DFT results

A neutral Se vacancy (V<sub>Se</sub>) (site 2 of 2) in Cd3 S1 Se1 Te1 in Pm (24-atom supercell) was studied in HSE, where its mean outward displacement of first-shell atoms from the defect site equals -0.205 Å and its maximum host-atom displacement Δr<sub>max</sub> equals 0.837 Å.
A neutral Ca-on-Ta antisite (Ca<sub>Ta</sub>) (site 2 of 2) in Ca3 O6 Ta1 in R-3 (40-atom supercell, referenced to the pure elements) was studied in r²SCAN, where its formation energy equals 10.73 eV.